Calculated properties

Compound & Case & Functional & Remark & Result \\
\hline
ZrO2 (polar orthorhombic Pca2₁) doped with Ba on 3.12% of the cation sublattice and charge-balanced by vacancies on 1.56% of O sites & (001) film, +3% biaxial strain, Zr31BaO63 SQS cell, single domain, axis 1 = long axis, axis 3 ∥ P (fluorite reference) & r2SCAN+rVV10 & not checked against measurements & C11 129 GPa; C22 300 GPa; C33 306 GPa; C23 88 GPa; C13 34 GPa; C12 11 GPa \\
Hf0.5Zr0.5O2 (polar orthorhombic Pca2₁) doped with Sm on 18.8% of the cation sublattice and charge-balanced by vacancies on 4.69% of O sites & fully relaxed, one Hf13Zr13Sm6O61 special quasirandom structure (SQS), single-domain, x_1 along the long axis and x_3 along P, with P referenced to fluorite & DFT-HSE06 & not checked against measurements; the polar phase is strongly distorted; a more distorted form of the stress-free polar phase is lower & C11 303 GPa; C22 362 GPa; C33 359 GPa; C23 128 GPa; C13 101 GPa; C12 122 GPa \\
wurtzite AlN with Zn on 8.33% of the cation sites and Zr on 8.33% of the cation sites & (0001) film at -3% biaxial strain, one quasi-random Al40Zn4Zr4N48 cell, single domain & DFT (LDA) & not checked against measurements & C11 391 GPa; C12 184 GPa; C13 131 GPa; C33 391 GPa; C44 81 GPa \\
wurtzite Ga0.75Sc0.25N with O on 12.5% of the anion sites and compensating vacancies on 4.17% of the cation sites & stress-free, one quasi-random Ga34Sc12N42O6 cell, single domain & r2SCAN+rVV10 & not checked against measurements & C11 273 GPa; C12 133 GPa; C13 106 GPa; C33 239 GPa; C44 76 GPa \\